DFT results

formula; case; theory; remark; result
bare Mo(110); N atom (bonded to 3 H, and to Mo of the surface) of intact adsorbed NH3, coverage 0.89 per nm²; r2SCAN+rVV10; -; "d_N-H 1.02 Å; d(N–Mo_surf) 2.29 Å; vertical distance above the highest heavy atom of the adsorbate-free surface 2.4 Å"
CoSi2(111) without adsorbates, its outer trilayer consisting of one Co plane between two Si planes; N atom (bonded to 2 H, and to Si and Co of the surface) of intact adsorbed NH2, surface coverage 0.91 nm⁻²; r2SCAN+rVV10; -; "d_N-H 1.01 Å; d(N–Si_surf) 1.77 Å; d(N–Co_surf) 2.06 Å; vertical distance above the highest heavy atom of the adsorbate-free surface 1.3 Å"
OH/NH-terminated β-Si3N4(0001) with 6.0 OH nm⁻² and 6.0 NH nm⁻²; "N atom (in C8H25HfN4; bonded to H, 2 C and Hf; donating an H bond to O) of reacted Hf(NMe2)4 (turned into C8H25HfN4 (with H from the slab, on O)), surface coverage 0.67 nm⁻²"; r2SCAN+rVV10; "the surface is metastable, as it has a lower form; other products may be lower"; "d_N-H 1.02 Å; d_N-C 1.48 Å; d_N-Hf 2.32 Å; length of the hydrogen bond donated to oxygen, measured between H and the acceptor 2.17 Å; vertical distance above the highest heavy atom of the adsorbate-free surface 2.1 Å"
uncovered (111) face of copper; N atom (bonded to 2 H and C, and to Cu of the surface) of intact adsorbed aniline, surface coverage 1.14 nm⁻²; r2SCAN+rVV10; -; "d_N-H 1.01 Å; d_N-C 1.41 Å; d(N–Cu_surf) 2.21 Å; vertical distance above the highest heavy atom of the adsorbate-free surface 2.3 Å"
clean m-ZrO2(-111); "N atom (bonded to H and 2 Si, and to Zr of the surface; donating an H bond to O) of intact adsorbed SiMe3(NHSiMe3), surface coverage 0.75 nm⁻²"; r2SCAN+rVV10; at best metastable, as a reacted form is lower; "d_N-H 1.03 Å; minimum N–Si bond length 1.78 Å; maximum N–Si bond length 1.79 Å; d(N–Zr_surf) 2.63 Å; length of the hydrogen bond donated to oxygen, measured between H and the acceptor 2.05 Å; vertical distance above the highest heavy atom of the adsorbate-free surface 1.8 Å"
amorphous HfO2 with 6.7 OH per nm²; N atom (bonded to H and 2 C, and to Hf of the surface) of intact adsorbed HNMe2, coverage 0.84 per nm²; r2SCAN+rVV10; one small patch, and a learned potential made the glass; "d_N-H 1.02 Å; d_N-C 1.47 Å; d(N–Hf_surf) 2.43 Å; vertical distance above the highest heavy atom of the adsorbate-free surface -1.2 Å"
AlN(10-10) with one NH2 on each surface Al atom and one H on each surface N atom; "surface N atom (bonded to 2 H and Al, and to Mo of the adsorbate; 0.1 Å above the adsorbate-free surface's top heavy atom) beside the adsorbed product of the step N-H* + MoO2Cl2 → N-MoO2Cl* + HCl, surface coverage 1.08 nm⁻²"; r2SCAN+rVV10; the product may have lower forms; "d_N-H 1.02 Å; d_N-Al 1.90 Å; N–Mo bond length to the adsorbate 2.30 Å"
silanol-terminated SiO2 (α-cristobalite, (101) face) with 4.9 single ≡Si–OH sites per nm²; "N atom (in C8H26N4Zr; bonded to H, 2 C and Zr; donating an H bond to O) of reacted Zr(NMe2)4 (turned into C8H26N4Zr (with H2 from the slab, on O)), surface coverage 0.61 nm⁻²"; r2SCAN+rVV10; other products may be lower; "d_N-H 1.07 Å; d_N-C 1.47 Å; d_N-Zr 2.34 Å; length of the hydrogen bond donated to oxygen, measured between H and the acceptor 1.57 Å; vertical distance above the highest heavy atom of the adsorbate-free surface 1.6 Å"
uncovered (0001) face of ruthenium; "N atom (in NH; bonded to H, and to 3 Ru of the surface) of the adsorbed product of the step NH2* → NH* + H* (earlier: NH2 is adsorbed alone), surface coverage 0.99 nm⁻²"; r2SCAN+rVV10; the product may have lower forms; "d_N-H 1.02 Å; min. N-Ru bond length (to surface) 2.00 Å; max. N-Ru bond length (adsorbate-substrate) 2.01 Å; vertical distance above the highest heavy atom of the adsorbate-free surface 1.2 Å"